InSc2YN4 [C2/m] by DD-RSH-CAM => calculated maximum gap around the Fermi energy 2.007 eV, calculated E_gap (HOMO-LUMO) 2.007 eV